Calculated properties

TM run on Bi3La (100) surface (space group I4/mmm, #139), film thickness 11.8 Å (remark: doubtful: it includes the strain energy of another functional's geometry) finished: specific surface energy = 0.74 J m-2
HSEsol run on Al2AsBP2 (100) surface (space group I-4m2, #119), film thickness 7.3 Å (remark: doubtful: it includes the strain energy of another functional's geometry) finished: specific surface energy = 0.91 J m-2
HSE12s run on SSe5Sn5 (100) surface (space group C2/m, #12), film thickness 6.1 Å (remark: doubtful: it includes the strain energy of another functional's geometry) finished: specific surface energy = 0.54 J m-2
r2SCAN+SOC run on Ba3CaSr3 (0001) surface (space group P6_3/m, #176), film thickness 10.3 Å (remark: doubtful: it includes the strain energy of another functional's geometry) finished: specific surface energy = 0.36 J m-2